Computed values

Mg2Hg3Zn2SbTe6 (P1), close pair
functional: r²SCAN
remark: doubtful: the cells may differ in a second way, such as a distortion that only some of them made, so their differences needn't come from the stated change
E_int of the pair (< 0 for attraction): -0.310 eV

Ba2Ca2SbBiS (I4mm), (100) surface, 7.8 Å film
functional: r²SCAN+SOC
E_surf: 0.70 J/m²

M-gadolinium niobate, Gd-site Ti, 1 in 4
functional: GGA-PBEsol
lattice constant a: 6.968 Å
unit cell dimension b: 10.80 Å
cell parameter along the c axis: 5.040 Å
average distance from the dopant site to its 8 nearest neighbors: 2.215 Å
volumetric strain based on volume per atom: -4.717 %

rock-salt indium arsenide
functional: GGA-PBEsol
lattice constant a: 5.648 Å

S4Se3Sn4Te (Cm, monoclinic), Sn-site In (site 3 of 3), 1 in 8
functional: HSE
computed maximum gap around the Fermi energy: 0.621 eV
computed energy separation between the highest filled and lowest empty states: 0.000 eV

RhV15 (Pm-3m, cubic), neutral missing vanadium atom (site 1 of 4), 32-atom cell
functional: HSE03
DOS near EF (about ±0.4 eV): 1.015 states/eV per atom

LaNiP (P63/mmc, hexagonal), Ni-site Pd, 1 in 12
functional: GAM
remark: doubtful: it includes the strain energy of another functional's geometry
energy of substitution: -0.29 eV

CdSn8 (I4/mmm, tetragonal)
functional: SevenNet-0 (machine-learned potential)
remark: doubtful: it relaxed to a cell whose proportions differ from the given one's by over 8%
volume per atom: 27.6 Å^3/atom

Ir2Pt (0001) (P-3m1, trigonal), 20.0 Å film
functional: PET-OMAD-S (machine-learned potential)
E_surf: 2.88 J/m²

Ge2NbSc2Ta, thin (001)-oriented layer, about 15 Å thick
functional: PBEsol+SOC
computed VBM–CBM gap: 0.00 eV

FrNa2AsS4 (I-42m)
functional: r²SCAN
computed smallest valence-to-conduction band gap at the same k-point: 2.514 eV

GaLaPd (P-6m2, hexagonal), Pd-site Pt, 16.7% Pt
functional: rMS-RPBEl
DOS near EF (about ±0.4 eV): 0.744 states/eV per atom

CdTe4Zn3 (11-20) (R3m, rhombohedral), 8.7 Å film
functional: GGA-PBEsol
VBM depth below vacuum: 5.23 eV

Hg2Te5Zn3 (11-20) (R3m, rhombohedral), 8.8 Å film
functional: GGA-PBEsol
E_surf: 0.22 J/m²

Co3GeMn2 (P-3m1, trigonal)
functional: PET-OMat-S (machine-learned potential)
volume per atom: 11.7 Å^3/atom

Al4CoNi2Ru (P4/mmm, tetragonal), neutral antisite Al on the Co sublattice, 32-atom cell
functional: PBEsol+DMFT
largest long-lived d-shell local moment in the paramagnetic state: 0.301 μ_B
largest equal-time local magnetic moment of any d shell: 1.343 μ_B

CoCuTi2 (P4mm, tetragonal)
functional: SevenNet-l3i5 (machine-learned potential)
remark: doubtful: it relaxed to a cell whose proportions differ from the given one's by over 8%
compression modulus: 198 GPa

Al3As4B3Sb2 (P3m1, trigonal), As-site Si (site 2 of 4), 1 in 12
functional: MACE-MPA-0 (machine-learned potential)
energy of substitution: 0.39 eV

BaGaInPd (11-20) (R3m, rhombohedral), 4.5 Å film
functional: GGA-PBEsol
E_surf: 0.76 J/m²

Cd2HgS5Zn2 (010) (Cm, monoclinic), 4.0 Å film
functional: HSEsol
computed smallest valence-to-conduction band gap at the same k-point: 3.024 eV

Ag2Ni6Pb11Sn (Pm, monoclinic)
functional: SevenNet-0 (machine-learned potential)
ΔHf: 0.04 eV atom⁻¹

SSiTe (P-1, triclinic), Si-site Al, 1 in 12
functional: DD-PBE0
computed maximum gap around the Fermi energy: 1.425 eV
highest spin magnetic moment among all atomic sites: 0.230 μ_B

RuZnZr2 (P4/mmm, tetragonal)
functional: HISS
DOS near EF (about ±0.2 eV): 0.197 states/eV per atom

BaMg2PtAu (I4mm), (100) surface, 6.6 Å film
functional: r²SCAN
E_surf: 0.85 J/m²